DFT results

Compound & Case & Method & Remark & Result \\
\hline
α-gallium mononitride & Mg-Ca pair ($\mathrm{Mg_{Ga}}$–$\mathrm{Ca_{Ga}}$), charge -1, spin 1/2, about Cs symmetry & PBEsol on HSE06 geometries & - & N↑ − N↓ summed over all Ca atoms 0.04 electrons; N↑ − N↓ summed over all Ga atoms 0.00 electrons; N↑ − N↓ summed over all Mg atoms 0.00 electrons; N↑ − N↓ summed over all N atoms 0.96 electrons \\
Ir(111), with a quarter layer of O in fcc hollows (2×2) & intact adsorbed MeNH2, coverage 0.98 per nm² & r2SCAN on r2SCAN+rVV10 geometries & - & Φ (with adsorbate) 4.69 eV \\
the reaction (CH3)2NNH2* → N(CH3)2* + NH2* on Rh(111) precovered with 9.9 CO per nm² & 1.01 nm² cell & rev-vdW-DF2 & this method missed its lab check on clean surfaces' barriers; the surface itself rearranges; the layer rearranges into a higher form than its reference, and a lower one may exist; the saddle is mainly another motion than the bond's breaking & activation energy (E$_{a}$) relative to the adsorbed reactant state 1.70 eV; transition-state destabilization relative to the clean surface, both energies referenced to the gas (positive = less stable) 1.27 eV \\
hexagonal germanium(IV) oxide & Y-Si pair ($\mathrm{Y_{Ge}}$–$\mathrm{Si_{Ge}}$), charge -1 & r2SCAN & such values missed their lab check & initial-state O 1s core-level binding energy shift relative to the pristine crystal for an atom 4.0 Å from the defect center -0.48 eV; initial-state Ge 2p core-level binding energy shift relative to the pristine crystal for an atom 4.1 Å from the defect center -1.08 eV; initial-state O 1s core-level binding energy shift relative to the pristine crystal for an atom 4.9 Å from the defect center -0.54 eV; initial-state Ge 2p core-level binding energy shift relative to the pristine crystal for an atom 4.9 Å from the defect center -0.97 eV \\